Computed values

compound & space group & method & formation energy [eV/atom] \\
\hline
sodium barium iridium oxide (Na$_2$Ba$_2$Ir$_2$O$_9$) & C2/c & r²SCAN & -1.72 \\
Eu(OH)Cl & P63mc & GGA-PBE & -2.07 \\